DFT results

ZrCu8In3 in P3m1 / DFT-r2SCAN / resistivity times mean free path along worst axis 23.4 ×10⁻¹⁶ Ω m²
TaWSi (tantalum tungsten silicide) in No. 62 / DFT-r2SCAN / resistivity times mean free path along worst axis 17.0 ×10⁻¹⁶ Ω m²
InNbS2 (indium niobium sulfide) in No. 194 / DFT-r2SCAN / resistivity times mean free path along worst axis 53.6 ×10⁻¹⁶ Ω m²
1T-molybdenum disulfide / r2SCAN+rVV10 / resistivity times mean free path along worst axis 55.3 ×10⁻¹⁶ Ω m²